An O atom (bonded to 2 Ga and 1 Zn at 1.80 to 2.00 Å) in a-InGaZnO4 cooled at a rate of 3 × 10¹² K/s (defect-free, quenched sample 1) was studied in LAK on r²SCAN geometries (remark: such values missed their lab check; a learned potential made the glass), where its quadrupole coupling C_Q of ¹⁷O equals 4.45 MHz.